Calculated properties

Ba12O20Ti (#139), (001) surface | G0W0 from r²SCAN, with the vacuum from r²SCAN (remark: from the mean of two faces 0.9 eV apart) | ionisation energy by G0W0 at the most stable face: 4.57 eV | electron affinity by G0W0: 0.97 eV
Li2O6OsZn (#146) | r²SCAN+rVV10 | bulk modulus: 114 GPa
As3CdGa3HgSe2 (#9) | r²SCAN | energy of formation: -0.46 eV/atom
Ba4Ga8Ge15 (#121) | r²SCAN | calculated band gap: 0.55 eV
HfO6Zr2 (#137) | r²SCAN | shear modulus: 64 GPa | Young's modulus: 174 GPa
CrF32Sr3Y8 (#6) | r²SCAN0 | volume: 12.9 Å³/atom
LaBe12Si (Fm-3c), element: Si | r²SCAN | surface energy of the lowest termination of the easiest face: 1.28 J/m² | work function of the lowest termination of the easiest face: 4.24 eV | share of Si in the easiest face as seen from above: 53 %
Au3BaGa4 (#123), (001) surface | r²SCAN | surface energy: 0.84 J/m2